First-principles data

| Formula | Symmetry | System | Method | Calculated band gap Eg [eV] | experimental value |
|---|---|---|---|---|---|
| B33 ZrNi | Cmcm | (001) surface, 10.2 Å film | SCAN | 0.00 | bulk ZrNi (CrB type, Cmcm): band gap = 0 eV (a metal, no gap) |